Simulation summary

PBEsol run on BiSbSeSTe, sheet (remark: doubtful: the cell and its end members may not have kept one structure) finished: energy of mixing from BiSbSe2Te and BiSbS2Te as such sheets = -0.382 meV/atom